Computed values

DFT-HSE06 predicts that a F-for-S substitution (F_S) in monoclinic Sr(SCN)2 [C2/c] has a (-/+) transition level above the valence band of 1.17 eV and a (-/+) transition level below the conduction band of 3.84 eV.
r²SCAN+rVV10 with HSE06 band edges predicts that a Li-for-Zn substitution (Li_Zn) in tetragonal Mg2CdZnSe4 [I-42m] has an acceptor ionization energy (-/0) of 0.61 eV and a (-/0) acceptor level below the conduction band of 2.10 eV.
DD-RSH-CAM predicts that Bi on Nd's site in NdBi2O4I [P4/mmm] (remark: further charges may be stable; 4f levels left out) has a (0/2+) transition level above the valence band of 0.10 eV and a (0/2+) transition level below the conduction band of 2.35 eV.
PBE0 predicts that a defect pair of a Hf-for-Si substitution and a C-for-Si substitution (Hf_Si–C_Si) in quartz (SiO2) [P3221] (remark: C_Si–Hf_Si(-2) can rearrange into a lower defect; C_Si–Hf_Si(-2) has rearranged away from the named sites; the host may rearrange around C_Si–Hf_Si(-2); C_Si–Hf_Si can rearrange into a lower defect) has a (2-/0) transition level above the valence band of 7.16 eV.
DFT-HSE06 gives a vacancy on the Al sublattice (V_Al) in hexagonal GaAlTe2 [P-6m2] an acceptor ionization energy (-/0) of 0.05 eV and a (-/0) acceptor level below the conduction band of 1.14 eV.
DFT-HSE06 gives Sn on Y's site in cubic Y2O3 [Ia-3] (site 8a at 0 0 0) a (-/+) transition level above the valence band of 3.97 eV, a (-/+) transition level below the conduction band of 1.68 eV, a (2-/-) double acceptor level above the valence band of 5.37 eV, a (2-/-) double acceptor level below the conduction band of 0.28 eV, a (3-/2-) triple acceptor level above the valence band of 5.40 eV and a (3-/2-) triple acceptor level below the conduction band of 0.25 eV.
r²SCAN+rVV10 with HSE06 band edges gives a N-for-O substitution (N_O) in monoclinic SnPO3F [P21/c] (site multiplicity 4, Wyckoff letter e, coordinates 0.31 0.19 0.54) a (0/+) donor level above the valence band of 0.69 eV, a donor ionization energy (0/+) of 3.76 eV, an acceptor ionization energy (-/0) of 0.99 eV and a (-/0) acceptor level below the conduction band of 3.46 eV.
r²SCAN+rVV10 with HSE06 band edges gives Ge vacancy in Ge2S3 [Pnma] (site 4c at 0.05 0.25 0.16) (remark: further charges may be stable) a (2-/0) transition level above the valence band of 0.53 eV and a (2-/0) transition level below the conduction band of 0.46 eV.